First-principles data

formula	space group	system	theory	remark	result
CuIn4	C2/m	at 3 GPa	PW91	-	electronic DOS in a window of about ±0.2 eV centered on the Fermi energy 0.422 states/eV per atom
MoReS2Te2	-	sheet	GGA-PBEsol	-	electronic DOS in a window of about ±0.2 eV centered on the Fermi energy 0.489 states/eV per atom
orthorhombic Na2O	Pnma	+2% uniaxial strain along [100]	r²SCAN	doubtful	orientationally averaged effective hole mass (harmonic average) 2.046 mₑ
GaSe	-	freestanding sheet	GGA-PBEsol	-	valence band maximum below the vacuum level 5.77 eV
HfZrNi2Al2	Amm2	+2% biaxial strain in the (001) plane	GGA-PBEsol	-	electronic DOS in a window of about ±0.4 eV centered on the Fermi energy 0.541 states/eV per atom; E_strained − E_unstrained 9.053 meV atom⁻¹; avg. in-plane stress (+ = tension) 4.497 GPa
rhombohedral CuZnO2	R-3m	at 12 GPa	PBE+D4	-	electronic DOS in a window of about ±0.2 eV centered on the Fermi energy 0.533 states/eV per atom; Fermi-surface average of vF 2.452 10⁵ m/s; spin polarization near the Fermi level -80.89 %; highest spin moment of any atom 0.577 μB
trigonal ordered Mg0.5Cd0.25Zn0.25S	P3m1	on the lattice of Mg2CdZnSe4	PBE0@PBE	-	theoretical bandgap 3.31 eV
Hf2ZrVSe8	P-3m1	-	r²SCAN	-	electronic DOS in a window of about ±0.4 eV centered on the Fermi energy 0.255 states/eV per atom; spin polarization near the Fermi level 59.51 %; highest spin moment of any atom 1.423 μB